| compound | symmetry | method | remark | result |
|---|---|---|---|---|
| triclinic V<sub>2</sub>InSr<sub>2</sub>TlO<sub>10</sub> | P-1 | r²SCAN | - | E<sub>form</sub> -2.48 eV atom⁻¹ |
| rhombohedral Mg<sub>9</sub>Ge<sub>2</sub>S<sub>8</sub> | R3m | r²SCAN | - | average volume per atom 22.8 Å3/atom |
| tetragonal ZrZn<sub>12</sub>PbBa<sub>12</sub>S<sub>28</sub> (211) | I4/m | r²SCAN | perhaps lowered by a distortion | γ<sub>surf</sub> 0.55 J m-2 |
| AgMgZnAlTe4 | Pc | HSE06 | - | calculated E<sub>g</sub>^dir 2.52 eV; calculated energy gap including spin-orbit interaction 2.27 eV |
| orthorhombic MnYNaO<sub>4</sub> | Pbcm | HSE06 | - | calculated band gap 1.86 eV |
| hexagonal Ba<sub>5</sub>CuO<sub>13</sub>P<sub>3</sub> | P6<sub>3</sub>/m | HSE06 | - | E<sub>form</sub> -2.83 eV atom⁻¹ |
| orthorhombic MnLuB<sub>2</sub> (101) | Pnma | r²SCAN | - | γ<sub>surf</sub> 1.91 J m-2 |
| monoclinic Hf<sub>5</sub>Y<sub>4</sub>N<sub>10</sub> | Cm | r²SCAN | - | calculated band gap 0.00 eV |